First-principles data

When a 2D sheet of Ti2MnTe6 [C2/m, No. 12] (2 layers) is calculated with HISS, the magnetization M is 0.4 μB/atom.

When SrSb2 [P21/m, No. 11] is calculated with OFR2, the density of states within about 0.2 eV of the Fermi energy is 0.208 states/eV per atom.

We ran r2SCAN on TaRhCuGa [F-43m, No. 216] and found that its cell parameter a is 6.124 angstrom.

When the (110) surface of Nb3MoRu2 [P4/mmm] (9.0 Å film) is calculated with PET-OMat-S (machine-learned potential), the E_surf is 2.2 J m-2.

We ran MACE-MPA-0 (machine-learned potential) on Ga2PSb [Pmc21] and found that its polycrystalline shear modulus in the Voigt-Reuss-Hill approximation is 36.38 GPa, its isotropic Young's modulus in the Voigt–Reuss–Hill (VRH) scheme is 92.07 GPa, its polycrystalline Poisson's ratio ν (Hill average) is 0.265, its Vickers hardness H_V from an empirical formula is 5.494 GPa, its polycrystalline longitudinal sound velocity is 4.848 km/s and its polycrystalline transverse sound velocity is 2.740 km/s.

We ran PET-OMat-S (machine-learned potential) on LaCoBC [P4/nmm] and found that its B_0 is 124 GPa.

We ran rVV10 on Pt2Ni [I4/mmm, No. 139] and found that its theoretical electronic band gap is 0.0 eV.

When Ge2SnTe4 [C2/m, No. 12] is calculated with PBEsol, the B_0 is 38 GPa.

We ran PBEsol+D3 on the (100) surface of CsClF2 [C2/m, No. 12] (12.5 Å film) and found that its theoretical electronic band gap is 3.7 eV.

We ran r2SCAN+rVV10 on ordered Sn0.5Ge0.5S0.5Se0.5 [P21/m, No. 11] and found that its cell parameter a is 4.444 angstrom, its length of lattice vector b is 3.898 angstrom, its unit cell dimension c is 11.21 angstrom, its mass per unit volume is 5.170 g/cm^3, its ⟨d_NN⟩ is 2.522 angstrom and its β angle of the conventional unit cell is 90.66 degrees.

When O-site H (site 2 of 2) in BaSn2O3 [C2/c, No. 15] (1 in 18) is calculated with HSE06, the theoretical largest spacing between adjacent energy levels near the Fermi level is 1.216 eV and the theoretical highest occupied to lowest unoccupied eigenvalue gap is 0.000 eV.

We ran TASK on a 2D sheet of InPbClI2 and found that its VBM depth below vacuum is 5.9 eV.

When Ni3In [Pm-3m] is calculated with optPBE-vdW, the density of states within about 0.4 eV of the Fermi energy is 1.111 states/eV per atom, the spin polarization around the Fermi energy is -25.24 % and the maximum local spin moment is 0.230 Bohr magnetons.

When ordered BeGe0.5Si0.5As2 [I-4, No. 82] is calculated with HSE06, the volume per atom is 19 Å³/atom.

We ran MACE-MPA-0 (machine-learned potential) on orthorhombic perovskite yttrium indium oxide and found that its formation energy from the elements is -2.7 eV atom⁻¹.

When a neutral Te-on-Ge antisite in PtGeTe [Pca21] (24-atom cell, from the pure elements) is calculated with rVV10 (remark: doubtful: it includes the strain energy of another functional's geometry), the formation energy E_f is 1.5 eV.

We ran r2SCAN on the (010) surface of TiAl2 [Pmmn, No. 59] (7.5 Å film) and found that its E_surf is 1.6 J m-2.

When Mo-site Mn in MAX-phase Mo2GaC (1 in 16) is calculated with r2SCAN+rVV10, the density of states within about 0.4 eV of the Fermi energy is 0.530 states/eV per atom, the spin polarization around the Fermi energy is -3.65 %, the net spin magnetization integrated over the cell is 3.18 Bohr magnetons and the maximum local spin moment is 3.143 Bohr magnetons.

When a neutral Te vacancy (site 2 of 3) in ZrTaSeTe3 [P3m1] (24-atom cell) is calculated with rVV10, the density of states within about 0.4 eV of the Fermi energy is 0.633 states/eV per atom.

When a neutral As vacancy (5-fold site) in La2Pd4As3Te [P-4m2] (30-atom cell, from the pure elements) is calculated with r2SCAN, the formation energy E_f is 2.3 eV.

When Pt5Au [P4/mmm] is calculated with PET-OMAD-S (machine-learned potential), the volume per atom is 15 Å³/atom.

When neutral interstitial I in RbZnI3 [C2/m, No. 12] (30-atom cell) is calculated with HISS, the theoretical largest spacing between adjacent energy levels near the Fermi level is 2.362 eV, the theoretical highest occupied to lowest unoccupied eigenvalue gap is 1.740 eV, the net spin magnetization integrated over the cell is 1 Bohr magnetons and the maximum local spin moment is 0.572 Bohr magnetons.

We ran HSE06 on BeCd3Te4 [I-42m, No. 121] and found that its theoretical largest spacing between adjacent energy levels near the Fermi level is 2.041 eV and its theoretical highest occupied to lowest unoccupied eigenvalue gap is 2.041 eV.

We ran r2SCAN+D3(BJ) on a sheet of Mo5Se8Te2 [Cm] (2 layers) and found that its electron affinity χ is 3.9 eV.